First-principles data

[OFR2] tetragonal ZrNb5Au2 (P-4m2): volume per atom = 18 A^3/atom
[HSE06] monoclinic HgZn4STe4 (Cm): computed widest band gap in the vicinity of the Fermi level = 1.526 eV, computed energy gap between occupied and unoccupied states = 1.526 eV